Simulation summary

When monoclinic CuYSe2 [C2/m] is calculated with DFT-r2SCAN, the rms displacement along one axis at 0 K (Y) is 0.041 Å, the rms displacement along one axis at 0 K (Cu) is 0.053 Å and the rms displacement along one axis at 0 K (Se) is 0.042 Å.